## low-density amorphous InGaZnO4 (4.75 g/cm³), O atom (bonded to 2 In, 1 Ga and 1 Zn; 2.74 Å from the defect) at an O vacancy holding two H (charge 0; as two H on metals; the missing O was bonded to 2 In, 1 Ga and 1 Zn; nearest metals In at 2.0 Å, Ga at 2.3 Å, In at 2.5 Å, Zn at 2.5 Å and Zn at 3.4 Å)
r2SCAN results
remark: not checked against measurements; a learned potential made the glass; with the core hole its sign may differ
initial-state O 1s binding-energy shift (relative to its element's mean in the defect-free film): 0.48 eV
initial-state O 1s binding-energy shift (relative to the same atom without the defect): -0.01 eV